formation of Ru(C2H5)Cl4I from RuCl4 and CH3CH2I by gas-phase oxidative addition
functional: ωB97X-D3(BJ)
length of the reacting C–I bond in the second reactant: 2.13 angstrom
second-reactant Mayer bond order for the C–I bond that undergoes reaction: 1.03
partial atomic charge (Hirshfeld) on the reacting carbon of the second reactant: -0.08 e